Computed values

Formula  Symmetry  System  Functional  Remark  Result
rhodium monoarsenide  Pnma  -  r²SCAN  -  orientation-averaged linear CTE (1000 K) 12.0 ppm/K
Bi2PdO4  P4/ncc  free holes  r²SCAN + SOC  The undoped crystal's own electrons and holes change the coefficient by 10 μV/K or more up to 10¹⁹ per cm³ at 300 K, up to 10²⁰ at 600 K and up to 10²⁰ at 900 K, and the second set's often at heavier doping and lower temperature too. Those values hang on the gap, and on giving electrons and holes the same relaxation time. r2SCAN usually makes a gap too narrow. HSE06 gives these bands a gap of 1.43 eV  maximum PF/τ at 300 K 29 ×10¹⁰ W/(m K² s); maximum PF/τ at 600 K 43 ×10¹⁰ W/(m K² s); maximum PF/τ at 900 K 48 ×10¹⁰ W/(m K² s)
AlGeO3  P-31m  electrons  r²SCAN + SOC  -  Seebeck coefficient at 300 K and a carrier concentration of 1e+18 cm⁻³ -387 μV/K; Seebeck coefficient at 300 K and a carrier concentration of 1e+19 cm⁻³ -198 μV/K; Seebeck coefficient at 300 K and a carrier concentration of 1e+20 cm⁻³ -62 μV/K
Cu3TaTeS3  R3m  -  r²SCAN  -  mean on-site force constant Φii of Cu 72 N/m; mean on-site force constant Φii of Ta 407 N/m; mean on-site force constant Φii of Te 139 N/m; mean on-site force constant Φii of S 162 N/m